Simulation summary

Q: What does DFT (r2SCAN) give for Mo13 Ta3 (Amm2)?
A: The ε2 at 0.5 eV excluding the intraband (Drude) term is 50, the ε2 at 0.75 eV excluding the intraband (Drude) term is 29, the ε2 at 1 eV excluding the intraband (Drude) term is 26, the ε2 at 1.25 eV excluding the intraband (Drude) term is 32, the ε2 at 1.5 eV excluding the intraband (Drude) term is 34 and the ε2 at 2 eV excluding the intraband (Drude) term is 29.